Within r2SCAN meta-GGA, LaNi2AsN in Cmcm is found to have a density of states N(E) averaged over approximately E_F ± 0.4 eV of 0.653 states/eV per atom. The (112̄0) face of hexagonal SrAgBi in P6₃mc (7.3 Å slab) was studied in DFT (PBEsol), where its ionization energy equals 3.9 eV. Within DFT (PBEsol), rhombohedral KSrBr₃ in R3̄ is found to have a shear modulus (VRH average) of 4.65 GPa, an E_Hill of 12.68 GPa, an elastic stiffness c11 of 24.60 GPa and an elastic stiffness c12 of 16.22 GPa. A neutral monovacancy (site 2 of 2) in orthorhombic I in Cmcm (32-atom simulation cell) was studied in HSE06+D3(BJ) (remark: doubtful: the k-mesh, or the interpolation on it, may be too coarse), where its theoretical largest energy gap near the Fermi level equals 1.882 eV. Measurements on undoped I (Cmce) find a band gap of 1.35 eV (electrical and photoconductivity measurements). β-Ti₃Au was studied in rSCAN, where its density of states N(E) averaged over approximately E_F ± 0.4 eV equals 1.006 states/eV per atom. The (101̄0) face of hexagonal WCo₅ in P6̄2m (11.3 Å slab) was studied in MACE-MPA-0 (machine-learned potential), where its specific surface energy equals 2.9 J/m^2. Within r2SCAN meta-GGA, the (100) face of orthorhombic Sc₃NiC₄ in Immm (6.8 Å slab) is found to have a density of states N(E) averaged over approximately E_F ± 0.2 eV of 0.563 states/eV per atom. Zr on the Ta site in 2H-TaSe₂ (x_Zr = 12.5%) was studied in TM (remark: doubtful: the cells may differ in a second way, such as a distortion that only some of them made, so their differences needn't come from the stated change), where its density of states N(E) averaged over approximately E_F ± 0.4 eV equals 0.578 states/eV per atom. Ge on the Te site in 1T-HfTe₂ (substitution level 1/18) was studied in r2SCAN+D3(BJ), where its cell length a equals 3.947 Å, its c lattice constant equals 6.665 Å, its doped-site bond distance d_avg, averaged over the 3 nearest neighbours equals 2.670 Å and its ΔV/V (per-atom volumes) equals -2.218 %. The (0001) face of hexagonal CrPt₃ in P6₃/mmc (11.2 Å slab) was studied in r2SCAN+rVV10, where its net magnetic moment μ equals 0.8 μ_B/atom. Within mBEEF, a sheet of triclinic CuC₄NH₃I in P1̄ (2-layer) is found to have an E_vac − E_CBM of 3.7 eV. Within r2SCAN+D3(BJ), Ge on the N site (site 1 of 2) in orthorhombic AgC₄N₃ in Ima2 (substitution level 1/12) is found to have a total magnetization of the cell of 1 μ_B and a highest spin moment of any atom of 0.069 μ_B. Cr on the Sb site in famatinite Cu₃SbS₄ in I4̄2m (substitution level 1/4) was studied in r2SCAN meta-GGA, where its density of states N(E) averaged over approximately E_F ± 0.4 eV equals 0.410 states/eV per atom, its spin polarization ratio near the Fermi energy equals 10.38 %, its total magnetization of the cell equals 1.698 μ_B and its highest spin moment of any atom equals 2.288 μ_B. Within DFT (PBEsol), Ru2IrCo4 in R3m (remark: without LO-TO splitting) is found to have a maximum zone-center phonon frequency (no LO-TO splitting) of 282 cm⁻¹. Bi substituting for S (site 1 of 3) in WSn3S5Se3 in Cm (1 in 10) was studied in DFT (PBEsol), where its density of states N(E) averaged over approximately E_F ± 0.4 eV equals 0.261 states/eV per atom. The (101) face of tetragonal ScCuOS in P4/nmm (13.2 Å slab) was studied in DFT-LDA, where its ionization energy equals 4.8 eV. Within r2SCAN meta-GGA, a neutral Ir antisite on the In site (7-fold site) in cubic Ir₃In₇ in Im3̄m (40-atom simulation cell) (remark: doubtful: the moment doesn't fit the electron count, so bands are partly filled on this k-mesh) is found to have a total magnetization of the cell of 1.25 μ_B and a highest spin moment of any atom of 0.476 μ_B. Within B3PW91, monoclinic Mg₄Ac₄Ge₄I₃Br in Pm is found to have a theoretical electronic band gap of 1.8 eV. Within rVV10, monoclinic VPt₄S₃Se₇ in Cm is found to have a volume of 21 Å^3/atom. Within DFT (PBEsol), cubic TiRuRhAl in F4̄3m is found to have a softest optical mode frequency at q = 0 (negative if unstable) of 235.9 cm⁻¹. A sheet of LuScS₂Br₂ was studied in r2SCAN meta-GGA (remark: doubtful), where its ionization energy equals 7.1 eV. The (010) face of monoclinic SrPt₂InSb in P2₁/m (9.0 Å slab) was studied in DFT (PBEsol), where its specific surface energy equals 0.9 J/m^2. Ge on the Ni site (site 1 of 2) in T′-La₄Ni₃O₈ (substitution level 1/6) was studied in AM05 (remark: doubtful: it includes the strain energy of another functional's geometry), where its ΔE_sub equals 0.0 eV. Within rev-vdW-DF2, tetragonal Ca₃Pd₄Al₄ in I4̄2m is found to have a density of states N(E) averaged over approximately E_F ± 0.4 eV of 0.480 states/eV per atom. The (100) face of orthorhombic FePd₃Cu in Cmcm (3.9 Å slab) was studied in LDA+SOC, where its net magnetic moment μ equals 0.9 μ_B/atom. The (110) face of monoclinic NaLiZnSe₂ in C2/m (7.6 Å slab) was studied in DFT (PBEsol), where its E_vac − E_CBM equals 3.0 eV. Zr2Ru3NiSi3 in Amm2 was studied in WC (remark: doubtful: it includes the strain energy of another functional's geometry), where its ΔH_f equals -0.7 eV atom⁻¹. Within r2SCAN+SOC, a neutral As vacancy in tetragonal LaCu₄AsP₂ in P4/nmm (32-atom supercell, elemental reference states) (remark: doubtful: it includes the strain energy of another functional's geometry) is found to have a formation energy E_f of 2.1 eV. Within r2SCAN+rVV10, a neutral F vacancy (site 1 of 3) in monoclinic VB₂F₈ in C2/m (33-atom supercell, elemental reference states) (remark: doubtful: it includes the strain energy of another functional's geometry) is found to have a formation energy E_f of 6.4 eV. zircon-type BiVO₄ was studied in B1WC, where its theoretical largest energy gap near the Fermi level equals 3.847 eV and its theoretical HOMO-LUMO gap equals 3.847 eV. tetragonal CoPt₈ in I4/mmm was studied in DFT (PBEsol), where its bulk modulus K equals 279 GPa. Within r2SCAN meta-GGA, a neutral Sn vacancy in hexagonal Zr₆RuSn₂ in P6̄2m (27-atom simulation cell) is found to have a mean radial displacement of the defect's first coordination shell (positive outward) of -0.096 Å and a largest atomic shift in the host crystal of 0.178 Å.